First-principles data

At the HSE06 on r2SCAN+rVV10 geometries level, In-doped layered hexagonal AlN (16.7% of cation sites, layers held flat) (clamped to the wurtzite phase's (0001) plane at +3% biaxial strain, one quasi-random Al40In8N48 cell) (remark: not checked against measurements) shows a highest occupied level with respect to that of the wurtzite film, using the anions for alignment of 0.89 eV and a ΔE_c (conduction-band edge minus that of the wurtzite film, anion-referenced) of 0.66 eV. At the ωB97M-V/SMD//B3LYP-D4 level, the third transition state in the aqueous cleavage of the Si-N bond of SiH2(NH2)-NHSiH3 (a cluster model of hydrogen-rich nitride or polysilazane) by HF (3 further explicit waters, etchant at 1 mol/L, associative path; at this point: Si-N breaks) shows a WBI(Si–N_leaving) of 0.20, a net atomic charge of the silicon centre from intrinsic atomic orbitals of 1.36 e and an IAO charge on the leaving N of -0.98 e. According to r2SCAN-D4/SMD//B3LYP-D4 with no outer waters, the aqueous conversion of [Fe(C2H4NO2)(OH)(H2O)3]⁺ (octahedral, sextet, ligand bound by 1 amine N and 1 carboxyl O) to [Fe(C2H4NO2)(OH)(H2O)2]⁺ (square pyramidal, sextet, ligand bound by 1 amine N and 1 carboxyl O) (balanced by liquid water; ligand, in any protonation state: glycinate) (remark: not checked against measurements) has a standard Gibbs free energy change at 25 °C of 14.2 kJ/mol. According to r2SCAN+rVV10, an unsupported 8-cation-layer ZrO2 (110) slab cleaved from the monoclinic P21/c phase (with 3 × (O added as a peroxide) on each face per 39 Å² cell) (remark: not checked against measurements; rough) has an energy of an S = 1 state with respect to the S = 0 state of 3.3 eV. At the rev-vdW-DF2 level, corundum V2O3 (R-3c) (remark: open d shells are described poorly without a U) shows a nearest-neighbor O-O distance of 2.714 Å, a minimum O-V distance of 1.958 Å and a nearest-neighbor V-V distance of 2.577 Å. According to RPBE-D3//r2SCAN+rVV10, Zr(NMe2)4 adsorbed on 4H-SiC(0001), with one OH on each top Si atom (coverage 1.02 per nm², reacted: ZrC8H26N4 (with H2 from the surface, on O)) (remark: not checked against measurements; an idealized termination; other products may be lower) has an energy of reactive adsorption from the gas phase, negative for exothermic adsorption of -2.45 eV. At the rev-vdW-DF2 level, *CH4 → *CH3 + *H on the Al/Co-terminated CoAl(110) facet (remark: this method missed its lab check) shows an E_TS − E_IS, with the adsorbed reactant as initial state of 0.59 eV and a transition-state level on the energy profile, with the gas-phase reactant as zero of 0.48 eV. At the DFT (r2SCAN) level, a Ga atom (bonded to 4 O; 2.65 Å from the defect) at an O vacancy (charge 0; the missing O was bonded to 1 In and 3 Ga; nearest metals In at 1.5 Å, Ga at 1.6 Å, Ga at 2.7 Å, Ga at 2.7 Å and Ga at 3.1 Å) in amorphous indium-gallium oxide (1:1 In:Ga) (remark: not checked against measurements; a learned potential made the glass; includes a lasting rearrangement of the glass; with the core hole its sign may differ) shows a Ga 1s binding energy shift without final-state effects, relative to the Ga average in the defect-free film of 0.45 eV and an initial-state Ga 1s core-level shift (CLS) from the same atom's binding energy in the pristine structure of 0.34 eV. At the ωB97X-D3(BJ) level, gaseous nBuSH (name: 1-butanethiol) shows a Hirshfeld fragment charge q(CH3) of 0.00 e, a least positive CH2 fragment charge (Hirshfeld) of 0.00 e, a most positive CH2 group charge (Hirshfeld) of 0.02 e and a Hirshfeld fragment charge q(SH) of -0.03 e. At the PBEsol on HSE06 geometries level, a magnesium–nitrogen defect pair (Mg_{Si}–N_{O}) in α-quartz silicon dioxide (No. 154) (charge +2, spin 1/2, about C1 symmetry, nucleus: O with 1 N at 1.47 Å, 1 Si at 1.70 Å and 1 Mg at 2.00 Å, 1.47 Å from the atom with the most spin) shows a ¹⁷O hyperfine coupling (A_xx + A_yy + A_zz)/3 of -0.81 MHz, a ¹⁷O anisotropic hfi parameter (A∥ − a)/2 of -12.4 MHz, a ¹⁷O nuclear quadrupole coupling e²Qq/h of -9.76 MHz and an integrated spin magnetization in the atom's Voronoi volume of 0.061 electrons. At the harmonic transition-state theory on rev-vdW-DF2 level, *Mo(NH3)Cl4 → *Mo(HCl)(NH2)Cl3 on β-Mo2N(001) (Mo/N termination) (remark: this method missed its lab check on barriers) shows a log10 of the rate constant of the forward reaction in s⁻¹ at 200 °C of -0.7, a log10 of the rate constant of the forward reaction in s⁻¹ at 300 °C of 1.5, a log10 of the rate constant of the forward reaction in s⁻¹ at 400 °C of 3.1 and a log10 of the reverse rate constant in s⁻¹ at 300 °C of 10.5. At the HSE06 ΔSCF on r2SCAN geometries level, B on Si's site next to interstitial F in diamond cubic Si (Fd-3m) (charge 0, atom: B with 4 Si at 2.01 to 2.09 Å, part of the defect) (remark: such values missed their lab check, which had only other elements; one k-point can split like atoms by about 0.3 eV) shows a B 1s XPS chemical shift vs. B on the Si site (q = -1) of 0.26 eV. At the rev-vdW-DF2//r2SCAN+rVV10 level, the etch step (*N)3Si(NH2) + H2O(g) → (*N)2Si(NH2)(OH) + *NH (H2O breaking the Si-N back bond) on amorphous Si3N4 functionalized with NH2 (4.3/nm²) and NH (4.3/nm²) (at the Si that starts bonded to N at 1.73, N at 1.73, N at 1.79 and N at 1.79 Å, whose 1.79 Å bond breaks, 1.16 nm² cell) (remark: r2SCAN+rVV10 missed its lab check on barriers; its edge-sharing tetrahedra may be unusually reactive; one patch of a glass that a learned potential made; one site of one small amorphous model; the surface is metastable, as it has a lower form) shows an activation energy from the adsorbed state of 0.87 eV, a ΔE_TS vs. isolated reactants of 0.19 eV and a back-reaction barrier of 1.55 eV. At the DFT (PBEsol) level, Sb-doped, O-deficient tetragonal ZrO2 (P42/nmc) with Sb on 12.5% of cation sites and compensating vacancies on 3.12% of O sites (stress-free, one quasi-random Zr28Sb4O62 cell) (remark: the same calculation in r2SCAN+rVV10 missed its lab check; the tetragonal cell is distorted, and is tetragonal only on average) shows a relative energy (polar Pca2_1 phase = 0) of -25.1 meV per formula unit. According to r2SCAN+rVV10 on rescaled rev-vdW-DF2 geometries, a single substitutional As impurity in the surface plane of Mo(100) (remark: the same calculation in rev-vdW-DF2 missed its lab check on pure metals; run without spin, though it may be magnetic; metastable, as the impurity lies lower away from the site) has a substitutional impurity formation energy (μ_As set by gaseous AsH3 minus 3/2 H2, μ_Mo by bulk solid Mo) of -2.83 eV and an E_seg (vs. equivalent site 4.6 Å deep, negative when this site is preferred) of -2.93 eV. According to PBE0-D3(BJ)//ωB97X-D3(BJ), the gas-phase dissociation AlCl2(OSiMe3) → AlCl2 + OSiMe3 (remark: not checked against measurements) has a bond dissociation energy (BDE) at 0 K of 5.44 eV. According to r2SCAN-D4//ωB97X-D3(BJ), the gas-phase dissociation Si(OH)(OMe)2 → Si(OH)(OMe) + OCH3 (remark: not checked against measurements) has a bond dissociation energy (BDE) at 0 K of 2.90 eV. At the r2SCAN + T-matrix and Boltzmann transport level, germanium incorporated on the phosphorus sublattice in B3 aluminium phosphide (charge -1, no free-carrier scattering, 1e20 defects/cm³) (remark: this method missed its lab check on dopants that give free carriers; the defect's scattering is probably a little low) shows a lattice contribution to the thermal conductivity at 200 K of 83.9 W/m·K, a lattice contribution to the thermal conductivity at 400 K of 45.0 W/m·K and a lattice contribution to the thermal conductivity at 600 K of 31.2 W/m·K. At the RPBE//r2SCAN+rVV10 level, the reaction 1/2 Cl2(g) → Cl(surface) on initially clean GaAs(110) after adsorption of 17.7 Cl atoms per nm² (1.35 nm² cell) (remark: r2SCAN+rVV10 missed its lab check on metals; a rebuilt layer, which a real surface needn't reach) shows a mean ΔE_rxn from zero up to this coverage of -1.10 eV and a ΔE_r averaged over the coverage interval starting at 13.3 nm⁻² and ending at this coverage of -0.81 eV. According to HSE06 on r2SCAN+rVV10 geometries, Ruddlesden-Popper-type Ca2HfO4 ((001) film at 0% biaxial strain, space group Pbca) (remark: not checked against measurements) has a calculated band gap of 6.09 eV. According to DFT (r2SCAN), lanthanum-doped wurtzite GaN (16.7% of cation sites) ((0001) film at +2% biaxial strain, one quasi-random Ga40La8N48 cell) (remark: not checked against measurements) has an electromechanical coupling coefficient k_t² of 3.3 %. At the rev-vdW-DF2//r2SCAN+rVV10 level, tetrakis(ethylmethylamido)hafnium adsorbed on a full inhibitor layer of acetic acid (bound by AcOH + OH* → C2H3O2* + H2O; 6.7 per nm²), less one molecule per cell, on OH-terminated amorphous HfO2 (6.7 OH nm⁻²) (1.19 nm² cell) (remark: not checked against measurements; crowded by its periodic images; one patch of a glass that a learned potential made) shows an adsorption energy of the intact molecule, negative when bound of -0.66 eV. At the binary-encounter-Bethe (BEB) theory on Hartree-Fock orbitals with an ωB97M-V threshold level, gaseous butyrolactone (name: γ-butyrolactone) (remark: not checked against measurements) shows a total electron impact ionisation cross-section at 12 eV of 0.144 Å², a total electron impact ionisation cross-section at 15 eV of 0.669 Å², a total electron impact ionisation cross-section at 20 eV of 2.50 Å², a total electron impact ionisation cross-section at 30 eV of 6.04 Å², a total electron impact ionisation cross-section at 50 eV of 9.56 Å² and a total electron impact ionisation cross-section at 70 eV of 10.7 Å². According to hybrid DFT (HSE06), polar o-ZrO2 co-doped on the cation sublattice with Y (3.12%) and V (3.12%) (stress-free, one quasi-random Zr30YVO64 cell, single domain, axis 1 the long one and 3 along the polarization as counted from fluorite) (remark: not checked against measurements) has a piezoelectric stress constant e33 of -1.52 C/m², a piezoelectric stress constant e31 of -2.39 C/m², a piezoelectric stress constant e32 of -1.86 C/m², a piezoelectric stress constant e15 of -0.49 C/m² and a piezoelectric stress constant e24 of 0.64 C/m². According to r2SCAN on HSE06 geometries, a silicon–vacancy defect pair (Si_{Ga}–V_{Ga}) in alpha-gallium(III) nitride (charge +1, spin 3/2, about C1 symmetry, nucleus: Ga with 4 N at 1.92 to 1.98 Å, 5.16 Å from the atom with the most spin) (remark: a state with opposed spins is lower; the ground state is unsure; the isotropic part lacks core polarization; in a test radical the isotropic part was over 25% off the all-electron value) has a ⁶⁹Ga isotropic hyperfine coupling of -38.7 MHz and an anisotropic part (A∥ − a_iso)/2 of the ⁶⁹Ga hyperfine interaction of -0.39 MHz. According to PBEsol + Boltzmann transport with a constant mean free path, rhombohedral Lu2Zn17 (No. 166) (r2SCAN structure) (remark: the same calculation in r2SCAN missed its lab check; the mean Hall coefficient's sign depends on the scattering that is assumed) has an ordinary Hall effect (OHE) coefficient in a weak a-axis magnetic field at 295 K (negative for electrons) of 1.24 ×10⁻¹⁰ m³/C, a normal Hall coefficient at 295 K in a weak magnetic field parallel to c (negative for n-type conduction) of 3.65 ×10⁻¹⁰ m³/C and an ordinary R_H at 295 K (low-field limit, directional average, negative if electron-like) of 2.04 ×10⁻¹⁰ m³/C. At the r2SCAN-D4//ωB97X-D3(BJ) level, the gas-phase reaction Ru(C2H5)Cp(CO)2 + SiH(NH2)3 → RuHCp(CO)2 + Si(NH2)3(CH2CH3) (second reactant: a molecular model of a hydride on nitride; surface modeled: silicon nitride) (remark: not checked against measurements) shows a Δ_rH(298 K) of -67.1 kJ/mol. At the rev-vdW-DF2 on r2SCAN+rVV10 geometries level, one NO molecule in hydrogenated amorphous SiCN with 21 atomic percent hydrogen (simulated as Si46N32C26H28) (at one cell's lowest site, centred 2.15 Å from the nearest atom of the undisturbed glass, closest contact N to H 2.45 Å) (remark: not checked against measurements; the glass is a bond-switching model; bonds of the glass change; the search can miss sites where the gas takes an electron or reacts; for the intact gas, which may also react with the glass) shows a solution energy E_sol (gas-phase reference, negative = bound) of -0.57 eV. At the r2SCAN+rVV10 level, Al-doped rutile TiO2 with 1 Al replacing Ti and 1 interstitial H per 8 formula units (lowest arrangement found, (110) film at 0% biaxial strain, space group P1) (remark: not checked against measurements) shows an average bond length at the Al sites of 1.916 Å, a shortest Al–X bond (X = any bonded atom) of 1.888 Å, an ECoN(Al) of 6, a maximum deviation of aluminum from its ideal crystallographic position of 0.02 Å, an average bond length at the Ti sites of 1.945 Å and a shortest Ti–X bond (X = any bonded atom) of 1.828 Å. At the scalar-relativistic r2SCAN level, the N + Ag system (two neutral atoms in free space) (lowest electronic state found, head-on collision, by centre-of-mass energy) (remark: not checked against measurements) shows an internuclear separation at closest approach for E = 1 eV of 1.560 Å, an internuclear separation at closest approach for E = 3 eV of 1.460 Å, an internuclear separation at closest approach for E = 10 eV of 1.282 Å, an internuclear separation at closest approach for E = 30 eV of 1.076 Å, an internuclear separation at closest approach for E = 100 eV of 0.835 Å and an internuclear separation at closest approach for E = 300 eV of 0.637 Å. At the ωB97M-V//ωB97X-D3(BJ) level, neutral loss of OH on electron ionization of gaseous PtO(OH) (products: PtO⁺ + OH + 2 e⁻) (remark: not checked against measurements; unsure, as CCSD(T) disagrees) shows a minimum energy thermochemically required for the reaction at 0 K of 13.00 eV. At the transition-state theory on PBEsol with r2SCAN+rVV10's prefactor level, a single Al adatom on Cu(111) (remark: the same calculation in r2SCAN+rVV10 missed its lab check on barriers; only a scale, as the barrier is under 3 kT) shows a single-path hopping rate in the most favorable direction at 25 °C of 4e+11 s⁻¹, a single-path hopping rate in the most favorable direction at 100 °C of 5.8e+11 s⁻¹, a single-path hopping rate in the most favorable direction at 250 °C of 8.9e+11 s⁻¹ and a single-path hopping rate in the most favorable direction at 400 °C of 1.1e+12 s⁻¹.